At the r²SCAN level, an O atom (bonded to 1 In, 1 Ga and 1 Zn; 3.44 Å from the defect) at an O vacancy (charge +2; the missing O was bonded to 1 In, 2 Ga and 1 Zn; nearest metals Ga at 2.1 Å, In at 2.2 Å, Ga at 2.3 Å, Zn at 2.4 Å and Ga at 3.6 Å) in amorphous InGaZnO4 (cooled at 270 K/ps) (remark: such values missed their lab check; a learned potential made the glass) shows a C_Q(¹⁷O) of 4.96 MHz and a quadrupole asymmetry parameter η of 0.21.